Simulation summary

At the SevenNet-l3i5 (machine-learned potential) level, Ag2In2SeS3 [C2, monoclinic] (+1.5% biaxial strain in the (001) plane) shows a softest optical mode frequency at q = 0 (negative if unstable) of 34.91 cm^-1.
At the PBEsol level, SrPt2Zn3 [P6/mmm, hexagonal] (+2.25% shear strain between [11-20] and [1-100]) shows a softest optical mode frequency at q = 0 (negative if unstable) of 83.75 cm^-1.
According to MACE-MPA-0 (machine-learned potential), YNiB2 [Amm2] has a softest optical mode frequency at q = 0 (negative if unstable) of 136.0 cm^-1.
At the r2SCAN level, ordered Al0.75In0.25Se [Pm-3m, cubic] (+1.6% uniaxial strain along [110]) shows a softest optical mode frequency at q = 0 (negative if unstable) of -41.12 cm^-1.
According to HSE06+D3, Cd3Ga3Te2SeI3 [P31m, trigonal] has a softest optical mode frequency at q = 0 (negative if unstable) of 36.41 cm^-1.
At the PBEsol level, MgYScHfO6 [R3, rhombohedral] (-3.6% biaxial strain in the (0001) plane) shows a softest optical mode frequency at q = 0 (negative if unstable) of 147.0 cm^-1, an average high-frequency dielectric constant of 4.343, a n_avg (long-wavelength limit, mean over directions) of 2.084 and a refractive index difference n_e − n_o of -0.012.
According to PBEsol, In3BSbAs3 [Amm2, orthorhombic] has a softest optical mode frequency at q = 0 (negative if unstable) of 34.81 cm^-1.
According to SevenNet-l3i5 (machine-learned potential), NbTi3C2Si2 [Pmm2] has a softest optical mode frequency at q = 0 (negative if unstable) of 92.63 cm^-1.
At the r2SCAN level, Pt4NiPd3Si4 [I-42m, tetragonal] shows a softest optical mode frequency at q = 0 (negative if unstable) of 44.72 cm^-1.
According to PBEsol, InAl7N5AsP2 [Pm, monoclinic] (-2% uniaxial strain along [010]) has a softest optical mode frequency at q = 0 (negative if unstable) of 66.23 cm^-1.
At the PBEsol level, GeSi3C4 [P-4m2] (+3% uniaxial strain along [001]) shows a softest optical mode frequency at q = 0 (negative if unstable) of 201.3 cm^-1, an average high-frequency dielectric constant of 7.365 and a n_avg (long-wavelength limit, mean over directions) of 2.714.
According to r2SCAN, KBrCl2 [R-3m, rhombohedral] has a softest optical mode frequency at q = 0 (negative if unstable) of 59.97 cm^-1.
According to r2SCAN, In2Al2PSb3 [R3m, rhombohedral] (-3% biaxial strain in the (0001) plane, other dimensions held) has a softest optical mode frequency at q = 0 (negative if unstable) of 25.82 cm^-1.
According to r2SCAN, SiO2 [I-42d, tetragonal] (+3% uniaxial strain along [110]) has a softest optical mode frequency at q = 0 (negative if unstable) of 120.9 cm^-1, an average high-frequency dielectric constant of 2.118 and a n_avg (long-wavelength limit, mean over directions) of 1.455. Measurements on unstrained SiO2 (amorphous) find an electronic permittivity of 2.15 (high-frequency dielectric constant). Measurements on unstrained SiO2 (phase not stated) find a refractive index of 1.54 (powder, filler pigment).
At the SevenNet-l3i5 (machine-learned potential) level, LaAgIn5 [P4/mmm] shows a softest optical mode frequency at q = 0 (negative if unstable) of 29.11 cm^-1.
According to PET-MAD-S 1.6 (machine-learned potential), CdYSn2 [P4/mmm, tetragonal] has a softest optical mode frequency at q = 0 (negative if unstable) of 68.19 cm^-1.